First-principles data

Within revPBE+D3(BJ), O_i[0] in AsNaZn (space group P4/nmm) (24-atom cell, from the pure elements) (remark: doubtful: it includes the strain energy of another functional's geometry) is found to have a defect formation energy of -1.33 eV. F_i[0] in ordered Si0.5Ge0.5 (space group Pmma) (under +3% of biaxial strain in the (010) plane ({110} on the underlying cubic axes), 32-atom cell, Si-rich) was studied in PBE (remark: doubtful: it includes the strain energy of another functional's geometry), where its defect formation energy equals -1.79 eV. Within PBE, Vac_Hf[0] in ordered Hf0.5Zr0.5C (space group R-3m) (32-atom cell, from the pure elements) (remark: doubtful: it includes the strain energy of another functional's geometry) is found to have a defect formation energy of 9.45 eV. Within PBE, O_i[0] in molybdic anhydride (MoO3) (space group Pnna) (32-atom cell, Mo-rich) (remark: doubtful: it includes the strain energy of another functional's geometry) is found to have a defect formation energy of 4.20 eV. Vac_Si[0] (site 5 of 6) in Ge4Si3 (space group Cm) (42-atom cell, Ge-rich) was studied in LDA (remark: doubtful: it includes the strain energy of another functional's geometry), where its defect formation energy equals 3.13 eV. Within SevenNet-0+D3(BJ) (machine-learned potential), a neutral N vacancy (site 2 of 4) in ScAl5N6 (space group R3) (24-atom cell, from the pure elements) is found to have a defect formation energy of 5.57 eV. Within rev-vdW-DF2, Sb_i[0] in AsGe2SbTe5 (space group P3m1) (36-atom cell, from the pure elements) is found to have a defect formation energy of 1.62 eV. Within MACE-MPA-0 (machine-learned potential), Vac_Ta[0] in ordered Ta0.5Nb0.5Co2 (space group F-43m) (24-atom cell, from the pure elements) is found to have a defect formation energy of 2.60 eV. Cu_i[0] in ordered Ge0.75Si0.25 (space group P3m1) (36-atom cell, Ge-rich) was studied in LDA (remark: doubtful: it includes the strain energy of another functional's geometry), where its defect formation energy equals 1.27 eV. Within PBEsol, C_Al[0] (next to 6 Al and 6 Ti) in AlCNbTi (space group P-6m2) (under +0.5% of biaxial strain in the (0001) plane, 32-atom cell, from the pure elements) is found to have a defect formation energy of 3.54 eV. Within PBEsol, Vac_S[0] in O3-type sodium thiochromite (28-atom cell, from the pure elements) is found to have a defect formation energy of 3.35 eV. Within r2SCAN, a neutral Si-on-Ge antisite in GeSi4 (space group Imma) (30-atom cell, Ge-rich) is found to have a defect formation energy of -0.04 eV.